DFT results

Within r2SCAN shifted to the HSE06 gap, the strontium calcium silicide SrCaSi (P4/nmm) is found to have a long-wavelength refractive index of 3.40, an ε$_∞$ of 11.5, a refractive index at 589 nm of 4.34, a long-wavelength birefringence of 0.250, a Δn at 589 nm of 0.983 and an absorption threshold for vertical transitions at α = 1 μm⁻¹ of 1.11 eV.

KLuGeSe3 (P21/m) was studied in r2SCAN+rVV10 shifted to the HSE06 gap, where its long-wavelength refractive index equals 2.67, its ε$_∞$ equals 7.14, its refractive index at 589 nm equals 3.36, its long-wavelength birefringence equals 0.544, its Δn at 589 nm equals 1.895 and its absorption threshold for vertical transitions at α = 1 μm⁻¹ equals 1.67 eV.

Within r2SCAN+rVV10 shifted to the HSE06 gap, the cesium potassium gadolinium iodide Cs$_2$KGdI$_6$ (Fm$\bar{3}$m) is found to have a long-wavelength refractive index of 1.78, an ε$_∞$ of 3.16, a refractive index at 589 nm of 1.82, an Abbe number (ν$_d$) of 26, an absorption threshold for vertical transitions at α = 1 μm⁻¹ of 4.18 eV and a calculated absorption threshold measured from the band-gap energy of 0.07 eV.

Within r2SCAN shifted to the HSE06 gap, ordered K$_{0.8}$Na$_{0.2}$F (R$\bar{3}$m) is found to have a long-wavelength refractive index of 1.39, an ε$_∞$ of 1.93, a refractive index at 589 nm of 1.39, a long-wavelength birefringence of 0.001, a Δn at 589 nm of 0.001 and an Abbe number (ν$_d$) of 100.